Calculated properties

Within VASP (RPBE), the +2% strained Rh3Ag/Ir/Ru(0001) surface is found to have a normalized first moment of the d-projected DOS of -1.54 eV, a minimum exchange energy with the second layer of 0.35 eV, an upward shift of OH from the scaling line of 0.08 eV and a η_ORR of 1.32 V.
Within VASP (RPBE), Pd/Pt(111) at +1% strain, 150 °C is found to have a normalized first moment of the d-projected DOS of -1.60 eV, a minimum exchange energy with the second layer of -0.04 eV, a metal–CO stretching frequency for on-top CO of 450 cm⁻¹ and a T_des of 451 K.
Within our DFT code (PBE), the Cu/Rh/Ru(0001) surface (T = 0 °C) is found to have a normalized first moment of the d-projected DOS of -2.10 eV, a minimum exchange energy with the second layer of 0.80 eV, a metal–CO stretching frequency for on-top CO of 419 cm⁻¹ and a surface coverage of adsorbed CO of 0.50 ML.
Au3Pt/Pd/Pt(111), 150 °C was studied in our DFT code (PBE), where its normalized first moment of the d-projected DOS equals -3.29 eV, its minimum exchange energy with the second layer equals -0.03 eV, its CO adsorption energy E_ads equals -1.72 eV, its metal–CO stretching frequency for on-top CO equals 494 cm⁻¹ and its C–O stretching frequency of atop CO equals 2061 cm⁻¹.
Within our DFT code (PBE), Ag3Pt/Re/Pd(111) (ε = +2%, T = 50 °C) is found to have a normalized first moment of the d-projected DOS of -4.22 eV, a minimum exchange energy with the second layer of 0.34 eV, a CO adsorption energy E_ads of -1.80 eV, a metal–CO stretching frequency for on-top CO of 463 cm⁻¹ and a C–O stretching frequency of atop CO of 2021 cm⁻¹.
Within VASP (RPBE), the Pd/Ir(111) surface strained by −2% is found to have a normalized first moment of the d-projected DOS of -2.10 eV, a minimum exchange energy with the second layer of 0.56 eV, an upward shift of OH from the scaling line of 0.08 eV and a η_ORR of 0.626 V.
the −2% strained Pt3Ge/Ir(111) surface at 285 °C was studied in VASP (RPBE), where its normalized first moment of the d-projected DOS equals -2.52 eV, its minimum exchange energy with the second layer equals 0.68 eV, its CO adsorption energy E_ads equals -1.00 eV and its metal–CO stretching frequency for on-top CO equals 479 cm⁻¹.
Within RPBE, the −2% strained Rh3Ge/Rh(111) surface at 285 °C is found to have a normalized first moment of the d-projected DOS of -1.82 eV, a minimum exchange energy with the second layer of 0.74 eV and a CO adsorption energy E_ads of -1.57 eV.
the Pt/Rh(111) surface strained by +2% was studied in RPBE, where its normalized first moment of the d-projected DOS equals -2.38 eV, its minimum exchange energy with the second layer equals 0.40 eV and its upward shift of OH from the scaling line equals 0.17 eV.
Pt3Cu on Pd/Ru(0001) was studied in our DFT code (PBE), where its normalized first moment of the d-projected DOS equals -2.14 eV, its minimum exchange energy with the second layer equals -0.17 eV, its upward shift of OH from the scaling line equals 0.31 eV and its η_ORR equals 0.741 V.
Ag3Pt/Re/Os(0001) at −0.2% strain, 190 °C was studied in VASP (RPBE), where its normalized first moment of the d-projected DOS equals -4.11 eV, its minimum exchange energy with the second layer equals 2.02 eV, its CO adsorption energy E_ads equals -1.30 eV, its metal–CO stretching frequency for on-top CO equals 454 cm⁻¹ and its C–O stretching frequency of atop CO equals 2034 cm⁻¹.
Within VASP (RPBE), Rh/Co/Ru(0001) at −0.2% strain, 190 °C is found to have a normalized first moment of the d-projected DOS of -1.51 eV, a minimum exchange energy with the second layer of 0.21 eV, a CO adsorption energy E_ads of -1.44 eV and a C–O stretching frequency of atop CO of 2033 cm⁻¹.
Within RPBE, Au3Pd/Re/Os(0001) at 0 °C is found to have a normalized first moment of the d-projected DOS of -3.82 eV, a minimum exchange energy with the second layer of 1.13 eV and a CO adsorption energy E_ads of -0.612 eV.
Pd3Ag/Ir(111) was studied in VASP (RPBE), where its normalized first moment of the d-projected DOS equals -2.02 eV, its minimum exchange energy with the second layer equals 1.10 eV, its upward shift of OH from the scaling line equals 0.03 eV, its η_ORR equals 0.758 V and its overpotential for HER equals 0.06 V.
Within our DFT code (PBE), Ir/Rh(111) (ε = +1.4%, T = 100 °C) is found to have a normalized first moment of the d-projected DOS of -2.22 eV, a minimum exchange energy with the second layer of -0.03 eV, a CO adsorption energy E_ads of -1.92 eV, a metal–CO stretching frequency for on-top CO of 522 cm⁻¹ and a C–O stretching frequency of atop CO of 2045 cm⁻¹.
Within our DFT code (PBE), Pt/Ru(0001) (ε = −2%, T = 220 °C) is found to have a normalized first moment of the d-projected DOS of -2.86 eV, a minimum exchange energy with the second layer of 0.44 eV, a CO adsorption energy E_ads of -1.28 eV, a metal–CO stretching frequency for on-top CO of 502 cm⁻¹ and a C–O stretching frequency of atop CO of 2072 cm⁻¹.